Computed values

Task: estimate the HSE06 result for a nitrogen dopant on an oxygen site in InGaZnO4 (IGZO) (P2/m, monoclinic) (Ga/Zn row ordering, 0 charge state, spin-1/2, at the oxygen site with 2 Ga and 2 Zn neighbors at 2.03 Å on average, near-Cs symmetry).
Answer: total gallium spin population -0.01 electrons, total indium spin population 0.00 electrons, total nitrogen spin population 0.84 electrons, total oxygen spin population 0.15 electrons and total zinc spin population 0.02 electrons

Task: estimate the HSE06-D3(BJ)//r2SCAN+rVV10 result for the reaction CH3* + H* → CH4(g) (recombinative desorption) at two neighbouring top atoms (Ga-CH3 and Ga-H) on H/GaN(0001) (adsorbed H outside the reacting site, 1 Sc atom in the nearest like top-layer site not bonded to it) (0.75 ML H coverage, 1.05 nm² surface cell) (remark: r2SCAN+rVV10 missed its lab check on barriers; the surface rearranged as it relaxed).
Answer: activation energy 3.56 eV and reverse barrier from the adsorbed products 0.55 eV

Q: What does ωB97M-V//r2SCAN+rVV10 give for H2 adsorbed on amorphous Si3N4 with 4.3 NH2 and 4.3 NH per nm², carrying the product of N-H* + RuCp2 → N-Ru(C5H5)* + CpH (in-plane cell area 1.16 nm²) (remark: not checked against measurements; one patch of a glass that a learned potential made; the reference surface relaxed to a lower form; the slab has a lower form)?
A: The adsorption energy for molecular (undissociated) adsorption, negative if favourable is -0.11 eV.

Task: estimate the r2SCAN+rVV10 result for the reaction WCl5 → WCl4* + Cl* (with one of the surface's O pulled off it and onto the W, so that the unit has no bond to the surface) on Cu2O(100) with 5.6 bridging OH per nm² (a model of copper's native oxide) (1.43 nm² cell) (remark: this method missed its lab check on barriers; a lower path may exist).
Answer: E_TS − E(separated reactants) -1.88 eV